Relaxed structures from a DFT study of these cases:
- the Mn-O pair (Mn on Cu's site and interstitial O) in Cu (Fm-3m); 108-site supercell
- Mn on Cu's site in Cu (Fm-3m); 108-site supercell
- interstitial O in Cu (Fm-3m); 108-site supercell

They can include metastable forms, forms that only their symmetry keeps from distorting, and reference structures, such as a clean host or a free molecule. Many lattices were held, and may come from another functional. Learned potentials proposed many of the starting structures, and made any amorphous part.

A supercell with Mn in place of Cu and interstitial O (107 Cu, 1 Mn and 1 O atoms, net moment 4.2 μB), relaxed in r2SCAN:
109
Lattice="0 0 10.7158 10.7158 0 0 0 10.7158 0" pbc="T T T"
Cu 1.786 0 1.783
Cu 5.156 0 1.799
O 7.144 0 1.773
Cu 9.132 0 1.799
Cu 0.036 1.822 1.789
Cu 3.536 1.822 1.789
Cu 7.144 1.988 1.799
Cu 1.786 3.589 1.788
Cu 5.322 3.608 1.789
Cu 8.966 3.608 1.789
Cu 0.017 5.358 1.788
Cu 3.555 5.358 1.788
Cu 7.144 5.358 1.783
Cu 1.786 7.127 1.788
Cu 5.322 7.108 1.789
Cu 8.966 7.108 1.789
Cu 7.144 8.728 1.799
Cu 0.036 8.894 1.789
Cu 3.536 8.894 1.789
Cu 0.034 0 3.605
Cu 3.537 0 3.605
Cu 1.786 1.801 3.588
Cu 5.331 1.813 3.596
Cu 8.956 1.813 3.596
Cu 0.013 3.585 3.585
Cu 3.559 3.585 3.585
Cu 7.144 3.606 3.605
Cu 1.786 5.358 3.581
Cu 5.343 5.358 3.588
Cu 8.944 5.358 3.588
Cu 0.013 7.131 3.585
Cu 3.559 7.131 3.585
Cu 7.144 7.109 3.605
Cu 1.786 8.915 3.588
Cu 5.331 8.903 3.596
Cu 8.956 8.903 3.596
Cu 7.144 0 3.753
Cu 1.786 0 5.366
Cu 5.328 0 5.384
Cu 8.959 0 5.384
Cu 0.012 1.798 5.37
Cu 3.56 1.798 5.37
Cu 7.144 1.815 5.384
Cu 1.786 3.581 5.365
Cu 5.346 3.584 5.37
Cu 8.942 3.584 5.37
Cu 0.009 5.358 5.365
Cu 3.563 5.358 5.365
Cu 7.144 5.358 5.366
Cu 1.786 7.135 5.365
Cu 5.346 7.132 5.37
Cu 8.942 7.132 5.37
Cu 0.012 8.918 5.37
Cu 3.56 8.918 5.37
Cu 7.144 8.9 5.384
Cu 0.022 0 7.133
Cu 3.549 0 7.133
Cu 1.786 1.796 7.138
Cu 5.344 1.8 7.141
Cu 8.944 1.8 7.141
Cu 0.009 3.581 7.14
Cu 3.563 3.581 7.14
Cu 7.144 3.594 7.133
Cu 1.786 5.358 7.14
Cu 5.348 5.358 7.138
Cu 8.94 5.358 7.138
Cu 0.009 7.135 7.14
Cu 3.563 7.135 7.14
Cu 7.144 7.121 7.133
Cu 1.786 8.92 7.138
Cu 5.344 8.916 7.141
Cu 8.944 8.916 7.141
Cu 7.144 0 7.152
Cu 1.786 0 8.913
Cu 5.31 0 8.888
Cu 8.977 0 8.888
Cu 0.018 1.8 8.911
Cu 3.554 1.8 8.911
Cu 7.144 1.833 8.888
Cu 1.786 3.582 8.917
Cu 5.344 3.59 8.911
Cu 8.944 3.59 8.911
Cu 0.01 5.358 8.917
Cu 3.562 5.358 8.917
Cu 7.144 5.358 8.913
Cu 1.786 7.134 8.917
Cu 5.344 7.126 8.911
Cu 8.944 7.126 8.911
Cu 0.018 8.916 8.911
Cu 3.554 8.916 8.911
Cu 7.144 8.882 8.888
Mn 7.144 0 10.591
Cu 0.027 0 10.684
Cu 3.545 0 10.684
Cu 1.786 1.798 10.7
Cu 5.311 1.832 10.689
Cu 8.976 1.832 10.689
Cu 0.021 3.593 10.703
Cu 3.551 3.593 10.703
Cu 7.144 3.599 10.684
Cu 1.786 5.358 10.705
Cu 5.346 5.358 10.7
Cu 8.942 5.358 10.7
Cu 0.021 7.123 10.703
Cu 3.551 7.123 10.703
Cu 7.144 7.117 10.684
Cu 1.786 8.918 10.7
Cu 5.311 8.883 10.689
Cu 8.976 8.883 10.689

A supercell with Mn in place of Cu and interstitial O (107 Cu, 1 Mn and 1 O atoms, net moment 4.7 μB), relaxed in r2SCAN:
109
Lattice="0 0 10.7158 10.7158 0 0 0 10.7158 0" pbc="T T T"
O 8.89 8.969 1.747
Cu 1.808 0.027 1.785
Cu 5.306 0.028 1.81
Cu 8.973 0.212 1.829
Cu 0.044 1.833 1.79
Cu 3.563 1.804 1.789
Cu 7.116 1.837 1.81
Cu 1.801 3.579 1.789
Cu 5.34 3.581 1.789
Cu 8.935 3.582 1.791
Cu 0.03 5.333 1.79
Cu 3.564 5.343 1.789
Cu 7.117 5.336 1.785
Cu 8.937 6.98 1.793
Cu 1.811 7.114 1.79
Cu 5.311 7.1 1.79
Cu 0.164 8.923 1.793
Cu 3.562 8.925 1.791
Cu 6.932 8.887 1.829
Cu 0.033 0.023 3.605
Cu 3.558 0.014 3.593
Cu 7.119 0.025 3.591
Cu 1.798 1.801 3.586
Cu 5.341 1.802 3.586
Cu 8.934 1.833 3.616
Cu 0.018 3.578 3.59
Cu 3.571 3.573 3.583
Cu 7.13 3.586 3.593
Cu 1.799 5.345 3.587
Cu 5.343 5.346 3.586
Cu 8.934 5.333 3.602
Cu 0.025 7.118 3.597
Cu 3.566 7.126 3.59
Cu 7.12 7.111 3.605
Cu 1.811 8.926 3.602
Cu 5.311 8.926 3.616
Cu 8.937 8.923 3.736
Cu 1.797 0.01 5.369
Cu 5.345 0.011 5.369
Cu 8.929 0.027 5.38
Cu 0.014 1.801 5.37
Cu 3.571 1.795 5.367
Cu 7.133 1.798 5.369
Cu 1.797 3.572 5.369
Cu 5.348 3.573 5.367
Cu 8.933 3.579 5.373
Cu 0.015 5.345 5.371
Cu 3.572 5.347 5.369
Cu 7.134 5.347 5.369
Cu 1.799 7.129 5.371
Cu 5.343 7.13 5.37
Cu 8.934 7.114 5.383
Cu 0.03 8.926 5.383
Cu 3.564 8.927 5.373
Cu 7.117 8.931 5.38
Cu 0.022 0.014 7.13
Cu 3.563 0.008 7.135
Cu 7.133 0.011 7.145
Cu 1.795 1.795 7.143
Cu 5.348 1.796 7.14
Cu 8.933 1.804 7.135
Cu 0.012 3.573 7.143
Cu 3.572 3.571 7.144
Cu 7.136 3.581 7.135
Cu 1.797 5.347 7.144
Cu 5.348 5.349 7.143
Cu 8.933 5.343 7.136
Cu 0.018 7.126 7.138
Cu 3.571 7.132 7.143
Cu 7.13 7.122 7.13
Cu 1.801 8.927 7.136
Cu 5.34 8.927 7.135
Cu 8.935 8.925 7.134
Cu 1.797 0.011 8.917
Cu 5.328 0.007 8.9
Cu 8.954 0.028 8.878
Cu 0.014 1.802 8.913
Cu 3.568 1.796 8.92
Cu 7.137 1.816 8.9
Cu 1.795 3.573 8.92
Cu 5.348 3.576 8.92
Cu 8.933 3.581 8.912
Cu 0.014 5.346 8.915
Cu 3.571 5.349 8.92
Cu 7.133 5.347 8.917
Cu 1.798 7.13 8.915
Cu 5.341 7.129 8.913
Cu 8.934 7.1 8.883
Cu 0.044 8.926 8.883
Cu 3.563 8.927 8.912
Cu 7.116 8.906 8.878
Cu 8.973 8.887 10.504
Cu 0.02 0.025 10.691
Cu 3.573 0.011 10.704
Mn 7.129 0.015 10.701
Cu 1.797 1.798 10.704
Cu 5.328 1.816 10.709
Cu 8.954 1.837 10.687
Cu 0.022 3.586 10.702
Cu 3.563 3.581 10.708
Cu 7.133 3.571 10.704
Cu 1.797 5.347 10.706
Cu 5.345 5.347 10.704
Cu 8.929 5.336 10.689
Cu 0.033 7.111 10.692
Cu 3.558 7.122 10.702
Cu 7.119 7.124 10.691
Cu 1.808 8.931 10.689
Cu 5.306 8.906 10.687

A supercell with Mn in place of Cu and interstitial O (107 Cu, 1 Mn and 1 O atoms, net moment 4.3 μB), relaxed in r2SCAN:
109
Lattice="0 0 10.7158 10.7158 0 0 0 10.7158 0" pbc="T T T"
Mn 7.172 0 0.022
Cu 10.679 0 0.036
Cu 1.762 1.809 0.026
Cu 5.36 1.831 0.024
Cu 8.951 1.822 0.015
Cu 3.563 3.609 0.029
Cu 7.155 3.581 0.01
Cu 10.714 3.594 0.012
Cu 1.774 5.358 0.014
Cu 5.371 5.358 0.013
Cu 8.929 5.358 0.009
Cu 3.563 7.107 0.029
Cu 7.155 7.135 0.01
Cu 10.714 7.121 0.012
Cu 1.762 8.907 0.026
Cu 5.36 8.885 0.024
Cu 8.951 8.894 0.015
Cu 3.583 0 0.174
Cu 1.76 0 1.813
Cu 5.367 0 1.836
Cu 8.951 0 1.826
Cu 3.567 1.817 1.818
Cu 7.155 1.817 1.818
Cu 10.711 1.801 1.804
Cu 1.777 3.586 1.801
Cu 5.365 3.59 1.803
Cu 8.934 3.587 1.799
Cu 3.57 5.358 1.802
Cu 7.153 5.358 1.794
Cu 10.711 5.358 1.798
Cu 1.777 7.129 1.801
Cu 5.365 7.126 1.803
Cu 8.934 7.129 1.799
Cu 3.567 8.899 1.818
Cu 7.155 8.899 1.818
Cu 10.711 8.915 1.804
Cu -0.001 0 3.583
Cu 3.564 0 3.584
Cu 7.157 0 3.57
Cu 1.775 1.801 3.574
Cu 5.367 1.804 3.578
Cu 8.935 1.799 3.579
Cu 3.57 3.587 3.574
Cu 7.153 3.59 3.581
Cu 10.711 3.583 3.575
Cu 1.779 5.358 3.574
Cu 5.364 5.358 3.575
Cu 8.933 5.358 3.576
Cu 3.57 7.129 3.574
Cu 7.153 7.126 3.581
Cu 10.711 7.133 3.575
Cu 1.775 8.915 3.574
Cu 5.367 8.911 3.578
Cu 8.935 8.917 3.579
Cu 1.76 0 5.331
Cu 5.389 0 5.327
Cu 8.93 0 5.343
Cu 3.569 1.818 5.329
Cu 7.156 1.797 5.346
Cu 10.708 1.8 5.346
Cu 1.777 3.586 5.346
Cu 5.366 3.587 5.346
Cu 3.57 5.358 5.344
Cu 10.711 5.358 5.35
Cu 1.777 7.13 5.346
Cu 5.366 7.129 5.346
Cu 3.569 8.898 5.329
Cu 7.156 8.918 5.346
Cu 10.708 8.916 5.346
Cu 8.933 3.583 5.35
Cu 7.153 5.358 5.351
Cu 8.933 7.133 5.35
Cu 3.575 0 6.956
Cu 7.176 0 7.115
Cu 10.694 0 7.1
Cu 1.762 1.812 7.118
Cu 5.378 1.816 7.112
Cu 8.934 1.804 7.125
Cu 3.569 3.603 7.112
Cu 7.155 3.592 7.126
Cu 10.707 3.587 7.131
Cu 1.774 5.358 7.129
Cu 5.368 5.358 7.128
Cu 8.933 5.358 7.134
Cu 3.569 7.113 7.112
Cu 7.155 7.124 7.126
Cu 10.707 7.129 7.131
Cu 1.762 8.904 7.118
Cu 5.378 8.9 7.112
Cu 8.934 8.912 7.125
Cu 1.582 0 8.932
O 3.536 0 8.919
Cu 5.507 0 8.896
Cu 8.963 0 8.908
Cu 7.17 1.829 8.909
Cu 10.689 1.826 8.927
Cu 3.569 1.969 8.929
Cu 1.756 3.604 8.928
Cu 5.383 3.607 8.925
Cu 8.931 3.591 8.926
Cu 3.569 5.358 8.928
Cu 7.156 5.358 8.93
Cu 10.704 5.358 8.928
Cu 1.756 7.112 8.928
Cu 5.383 7.109 8.925
Cu 8.931 7.125 8.926
Cu 3.569 8.746 8.929
Cu 7.17 8.887 8.909
Cu 10.689 8.889 8.927

A supercell with Mn in place of Cu and interstitial O (107 Cu, 1 Mn and 1 O atoms, net moment 4 μB), relaxed in r2SCAN:
109
Lattice="0 0 10.7158 10.7158 0 0 0 10.7158 0" pbc="T T T"
Cu 5.325 1.819 -0.001
O 8.177 9.683 1.033
Cu 1.787 0.012 1.79
Cu 5.294 0.022 1.82
Cu 3.554 1.806 1.792
Cu 7.122 1.85 1.82
Cu 0.084 1.87 1.796
Cu 1.805 3.596 1.791
Cu 5.338 3.59 1.792
Cu 8.941 3.579 1.798
Cu 0.014 5.349 1.791
Cu 3.548 5.339 1.791
Cu 7.132 5.356 1.79
Cu 1.794 7.13 1.791
Cu 5.274 7.06 1.796
Cu 8.935 7.101 1.791
Cu 0.043 8.925 1.791
Cu 3.565 8.918 1.798
Cu 9.104 0.267 1.96
Cu 6.876 8.756 1.96
Cu 0.057 0.009 3.629
Cu 3.546 0.013 3.593
Cu 7.121 0.023 3.614
Cu 1.802 1.807 3.593
Cu 5.343 1.801 3.583
Cu 0.021 3.596 3.592
Cu 3.567 3.577 3.585
Cu 7.131 3.598 3.593
Cu 5.336 5.342 3.593
Cu 8.935 5.349 3.585
Cu 1.784 5.36 3.583
Cu 3.548 7.123 3.592
Cu 7.135 7.087 3.629
Cu 10.711 7.148 3.567
Cu 1.794 8.924 3.585
Cu 8.935 8.925 3.615
Cu 8.94 1.87 3.656
Cu 5.274 8.92 3.656
Cu 1.801 0.011 5.373
Cu 5.34 0.012 5.373
Cu 8.933 0.012 5.359
Cu 0.021 1.807 5.374
Cu 3.571 1.799 5.367
Cu 7.131 1.804 5.373
Cu 1.794 3.58 5.366
Cu 5.345 3.573 5.367
Cu 8.934 3.596 5.377
Cu 3.564 5.35 5.366
Cu 7.133 5.343 5.373
Cu 0.011 5.36 5.356
Cu 1.784 7.133 5.356
Cu 5.336 7.123 5.374
Cu 8.935 7.13 5.366
Cu 0.014 8.924 5.366
Cu 3.548 8.925 5.377
Cu 7.132 8.926 5.359
Cu 0.021 0.013 7.118
Cu 3.564 0.008 7.136
Cu 7.138 0.006 7.14
Cu 1.795 1.799 7.143
Cu 5.348 1.796 7.141
Cu 8.936 1.806 7.126
Cu 0.013 3.577 7.139
Cu 3.57 3.574 7.141
Cu 7.135 3.58 7.136
Cu 1.794 5.35 7.136
Cu 5.345 5.348 7.143
Cu 8.934 5.339 7.12
Cu 0.021 7.123 7.12
Cu 3.567 7.131 7.139
Cu 7.131 7.123 7.118
Cu 1.805 8.925 7.12
Cu 5.338 8.924 7.126
Cu 8.941 8.918 7.137
Cu 8.94 7.06 8.846
Cu 0.084 8.92 8.846
Cu 1.801 0.012 8.912
Cu 5.325 0.001 8.897
Cu 8.964 0.022 8.866
Cu 0.012 1.801 8.915
Cu 3.569 1.796 8.92
Cu 7.143 1.819 8.897
Cu 1.795 3.573 8.916
Cu 5.348 3.575 8.92
Cu 8.936 3.59 8.91
Cu 0.021 5.342 8.908
Cu 3.571 5.348 8.916
Cu 7.131 5.343 8.912
Cu 1.802 7.123 8.908
Cu 5.343 7.132 8.915
Cu 3.554 8.924 8.91
Cu 7.122 8.896 8.866
Cu 9.104 8.756 10.448
Cu 0.042 0.023 10.693
Cu 3.568 0.006 10.71
Mn 7.107 0.036 10.679
Cu 1.801 1.804 10.703
Cu 8.964 1.85 10.694
Cu 0.021 3.598 10.703
Cu 3.564 3.58 10.707
Cu 7.138 3.576 10.71
Cu 1.801 5.343 10.705
Cu 5.34 5.343 10.703
Cu 8.933 5.356 10.704
Cu 0.057 7.087 10.707
Cu 3.546 7.123 10.703
Cu 7.121 7.102 10.693
Cu 1.787 8.926 10.704
Cu 5.294 8.896 10.694
